At the RPBE level, the Σ3 (7 7 -11)/(-5 -5 13)[1-10] asymmetric tilt grain boundary in fcc Al (remark: the same calculation in r2SCAN missed its lab check) shows a grain-boundary energy, γ<sub>GB</sub> of 0.381 J m⁻².

According to DFT-PBEsol, the asymmetric 21.8° grain boundary (1 -5 3)/(1 -17 5) (Σ21) in bcc W (remark: not checked against measurements) has a grain-boundary energy γ<sub>GB</sub> of 2.65 J m⁻².